First-principles data

HISS predicts that substitutional Y on the Al site complexed with a missing Al atom in wurtzite AlN (total spin moment of 3 μB in the 0 charge state and 2 μB in the -1 charge state) (remark: the spin is unsure; such values missed their lab check) has an emission width at 0 K (electron capture at charge 0) of 0.49 eV and an emission width at 0 K (hole capture at charge -1) of 0.53 eV. PBE0-D3(BJ)//ωB97X-D3(BJ) predicts that gaseous WS3 (name: tungsten trisulfide) (remark: not checked against measurements) has a vertical ionization energy of 8.83 eV, an adiabatic ionization energy of 8.68 eV, a vertical electron affinity of 3.31 eV and an adiabatic electron affinity of 3.67 eV. PBE0-D3(BJ) gives the gas-phase reaction TaCl4(OH) → TaCl4 + OH a Ta-O distance to the leaving ligand in the reactant of 1.865 Å, a total Wiberg-Mayer bond order to the leaving ligand of 1.09, a relaxed force constant of the bond that breaks of 393 N/m, a Bader charge on the leaving ligand in the reactant of -0.52 e and an electronic dissociation energy to unrelaxed fragments of 503 kJ/mol. RPBE//rev-vdW-DF2 gives the surface reaction IrH(PF$_{3}$)$_{2}$_ads → IrH(PF$_{3}$)_ads + PF$_{3}$_ads over Ir(111) (remark: this method puts whole depositions too far uphill) a reaction energy (each species adsorbed separately) of -0.05 eV. PW6B95-D3(BJ)//ωB97X-D3(BJ) gives the ligand redistribution MoO$_{2}$Br$_{2}$(g) + Al(CH$_{3}$)$_{3}$(g) → MoO$_{2}$(CH$_{3}$)Br(g) + Al(CH$_{3}$)$_{2}$Br(g) (remark: not checked against measurements) a reaction enthalpy at 298 K of -43.5 kJ/mol. r2SCAN+rVV10 gives tetrakis(dimethylamido)hafnium adsorbed on a full inhibitor layer of methanesulfonic acid (bound by MeSO3H + NH2* → CH3SO3* + NH3; 3.4 per nm²) on a-Si$_{3}$N$_{4}$ with 4.3 NH$_{2}$/nm² and 4.3 NH/nm² (surface cell area 1.16 nm²) (remark: one patch of a glass that a learned potential made; the slab has a lower form) a shortest distance from the molecule's Hf to an inhibitor's O of 2.43 Å, a height of the precursor's Hf above the undisturbed layer's top heavy atom of 2.4 Å and a net Bader charge of the adsorbed molecule of 0.03 e. rev-vdW-DF2 predicts that an adlayer of OH on Al-terminated Al3Ti(110) (1.4 nm² cell) (remark: not checked against measurements; lies above a mixture of thinner and denser layers in rev-vdW-DF2) has a mean formation energy per adsorbate (2.1 per nm², against H2O(g) and H2(g)) of -1.32 eV and a mean formation energy per adsorbate (4.3 per nm², against H2O(g) and H2(g)) of -1.32 eV. r2SCAN gives an O atom (bonded to 2 Ga and 1 Zn at 1.85 to 2.06 Å) in In-Ga-Zn oxide (amorphous, 2:1:1 metal atomic ratio) (quenched structure 1, no defects) (remark: such values missed their lab check; a learned potential made the glass) a quadrupole coupling C_Q of ¹⁷O of 4.46 MHz and a field-gradient asymmetry η of 0.36.